r2SCAN+rVV10 gives orthorhombic ZnGeN2 (010) with a cubic NaCl (110) overlayer a work of separation of 0.544 J/m², a shortest distance across of 2.30 Å and an interface dipole of -1.57 eV.

r2SCAN+rVV10 predicts that tetragonal SnO2 (101) with an orthorhombic Ag3Sn (001) overlayer has a shortest distance across of 2.24 Å and an interface dipole of -1.34 eV.

r2SCAN+rVV10 with HSE06 band edges gives Pmc21 AlGaN2(100) [wurtzite (11-20)] on P63/mmc K3P(10-10) a valence offset (film less substrate) of -2.38 eV and a conduction offset (film less substrate) of 1.14 eV.

r2SCAN+rVV10 with HSE06 band edges predicts that ε-GaSe (0001) on top of trigonal Tm2O2S (0001), fit 2 (remark: 4f levels left out) has a valence offset (film less substrate) of 0.426 eV and a conduction offset (film less substrate) of -1.93 eV.

r2SCAN gives cubic ZnCr5Se8 (F-43m, cubic) a density of 5.38 g/cm³, an energy above competing phases of 27 meV/atom, a cohesive energy of 3.62 eV/atom and a states at Fermi level of 0.41 per eV per atom.

r2SCAN gives V2MnFe (Fm-3m) a bulk modulus of 112 GPa.

r2SCAN+rVV10 gives hexagonal WB2 (0001) with a rutile RuO2 (101) overlayer a work of separation of 4.85 J/m², a shortest distance across of 1.97 Å and a contact potential of 0.418 eV.

r2SCAN+rVV10 with HSE06 band edges predicts that Pmc21 InGaN2(100) [wurtzite (11-20)] on Fm-3m CsF(110) has a valence offset (film less substrate) of 3.90 eV and a conduction offset (film less substrate) of -1.85 eV.

r2SCAN+rVV10 predicts that tetragonal CuGaSe2 (101) with a tetragonal ZnCN2 (110) overlayer has a work of separation of 0.852 J/m², a shortest distance across of 2.02 Å and an interface dipole of -0.324 eV.

r2SCAN predicts that the (001) surface plane of orthorhombic ScRh4Si2 (Pnma, orthorhombic) has a surface energy of 2.0 J/m2.

r2SCAN predicts that rhombohedral Ta2Cr3Ge (R-3m, rhombohedral) has a density of 11.75 g/cm³, an energy above competing phases of 64 meV/atom, a cohesive energy of 5.17 eV/atom and a states at Fermi level of 0.30 per eV per atom.

r2SCAN+rVV10 predicts that zinc-blende ZnTe (110) with a cubic YB12 (110) overlayer has a shortest distance across of 2.02 Å and an interface dipole of 0.918 eV.

r2SCAN predicts that tetragonal ZrOsB (I4_1md, tetragonal) has a formation energy of -0.3 eV/atom.

r2SCAN+rVV10 gives R-3c Al2O3(11-23) on R-3m RbDyO2(10-14) a work of separation of 1.93 J/m², a shortest distance across of 1.75 Å and an interface dipole of 2.11 eV.

r2SCAN predicts that the (021) surface plane of orthorhombic Zr3P (Cmcm, orthorhombic) has a surface energy of 1.8 J/m2.

r2SCAN+rVV10 with HSE06 band edges gives cubic MgAl2O4 (110) on top of fluorite ThO2 (110) a valence offset (film less substrate) of -1.07 eV and a conduction offset (film less substrate) of 0.173 eV.